Computed values

With r2SCAN, we obtain for the SnCa3Te4(0001) surface in R-3m an ionisation energy of 4.9 eV.
Calculations on the Zn2CdO3(010) surface in Cc with r2SCAN yield an ionisation energy of 5.7 eV.